Calculated properties

Q: What does HSE06+SOC give for electrons in SnGeO4 in Cmmm?
A: The Seebeck coefficient S at T = 900 K and doping concentration 1e+18 cm⁻³ is -453 μV/K, the Seebeck coefficient S at T = 900 K and doping concentration 1e+19 cm⁻³ is -260 μV/K and the Seebeck coefficient S at T = 900 K and doping concentration 1e+20 cm⁻³ is -98 μV/K.

Task: estimate the HSE06+SOC result for p-type conduction in cinnabar (mercuric sulfide).
Answer: Seebeck coefficient S at T = 900 K and doping concentration 1e+18 cm⁻³ 755 μV/K, Seebeck coefficient S at T = 900 K and doping concentration 1e+19 cm⁻³ 557 μV/K, Seebeck coefficient S at T = 900 K and doping concentration 1e+20 cm⁻³ 359 μV/K and Seebeck coefficient S at T = 900 K and doping concentration 1e+21 cm⁻³ 166 μV/K